First-principles data

At the rev-vdW-DF2 level, CH3CHI on CO-precovered Rh(111) (9.9 CO/nm²) (periodic surface cell of 1.01 square nanometres) (remark: the layer rearranges into a higher form than its reference, and a lower one may exist; an adsorbed state may be short-lived) shows a Bader charge on the adsorbate (net) of 0.41 e, an adsorbate-induced work function change of -0.65 eV and a wavenumber of the stiffest harmonic adsorbate mode of 3076 1/cm.